Crystal, Case, Method, Remark, E(0/-1) − E_V in terms of the 4H-SiC valence band edge [eV]
regular C-C bond with an additional F near the polar 4H-SiC/SiO2 interface (model 4), "4H-SiC(0001) Si-face/SiO2, interface no. 1, 1.1 Å on the semiconductor side", HSE, one site in one model; a metastable level; the passivant doesn't stay bonded at the defect; the defect moves or rebonds away from this site; its depth differs with its charge; this method missed its lab check, 0.96